Calculated properties

At the PBEsol on HSE06 geometries level, boron replacing gallium (BGa) in wurtzite GaN (P6₃mc, #186) (charge +1, spin 1/2, about C3v symmetry, nucleus: Ga with 4 N at 1.95 Å, 4.35 Å from the atom with the most spin, mean of 6 alike) (remark: the isotropic part lacks core polarization) shows a Fermi contact term for ⁶⁹Ga of -7.79 MHz and a ⁶⁹Ga anisotropic hyperfine parameter b (A∥ = a + 2b) of 1.03 MHz.